Simulation summary

Q: What does DFT (r2SCAN) give for an O atom (bonded to 1 In, 1 Ga and 1 Zn; 3.37 Å from the defect) at interstitial H (charge -1; as H on metal; nearest metals In at 1.8 Å, Ga at 2.7 Å, Zn at 2.8 Å, Ga at 3.1 Å and In at 3.3 Å) in low-density amorphous structure of InGaZnO4 at 4.75 grams per cubic centimetre (remark: such values missed their lab check; a learned potential made the glass; usually not the lowest form at this charge)?
A: The oxygen-17 quadrupolar coupling C_Q is 4.76 MHz and the asymmetry parameter of the nuclear quadrupole interaction is 0.65.